1. cubic CsH2Rb [Fm-3m]: PBEsol's bands and phonons, by Fröhlich's formula Fröhlich polaron coupling constant (electron or hole, whichever is larger) 1.8